DFT results

With PBE, we obtain for WSb (tungsten antimonide) [P6₃/mmc] (remark: doubtful) a DOS near EF (about ±0.2 eV) of 0.520 states/eV per atom and a ⟨vF⟩ of 3.538 10⁵ m/s.